First-principles data

r2SCAN meta-GGA predicts that arsenopyrite-type RhP2 (001) (remark: perhaps lowered by a distortion) has a surface energy of 1.20 J/m². r2SCAN meta-GGA predicts that Ca1 Ni1 Zn1 (0001) (#189) (spin-paired calculation) has a surface energy of 0.79 J/m². r2SCAN meta-GGA predicts that CaCu5-type LaNi5 (21-31) (#191) has a surface energy of 1.88 J/m². r2SCAN meta-GGA predicts that the (11-23) surface of Y2Fe3Al (R-3m) has a surface energy of 1.46 J/m². r²SCAN+U gives scheelite-type NaCeMo2O8 (112) (#82) a surface energy of 0.58 J/m². r2SCAN meta-GGA gives C1 N3 Ta4 (310) (#221) (remark: perhaps lowered by a distortion) a surface energy of 1.65 J/m². r²SCAN+rVV10 gives Bi1 O1 S1 (101) (#64) a surface energy of 0.51 J/m². r2SCAN meta-GGA gives Ge1 Mn1 Ni6 (110) (#225) a surface energy of 2.21 J/m². r²SCAN+rVV10 gives As2 Cu1 Ga3 Te2 (100) (#115) (remark: may be polar) a surface energy of 0.70 J/m². DFT (PBEsol) predicts that As3 Ni4 Rb1 (001) (#123) (spin-paired calculation) has a surface energy of 0.32 J/m². r2SCAN meta-GGA gives Fe8 Ga1 (100) (#139) a surface energy of 2.23 J/m². r2SCAN meta-GGA gives ordered MgSe0.8S0.2 (530) (#36) a surface energy of 0.53 J/m². r2SCAN meta-GGA predicts that Ir2 Mn1 (201) (#8) has a surface energy of 2.46 J/m². r2SCAN meta-GGA gives Co8 Hf3 Sc1 (10-17) (#160) a surface energy of 2.48 J/m². r2SCAN meta-GGA predicts that the (210) surface of Y2HgO4 (Fd-3m) has a surface energy of 1.17 J/m². r²SCAN+rVV10 predicts that Ag3 Ta1 Te4 (100) (#215) has a surface energy of 0.40 J/m².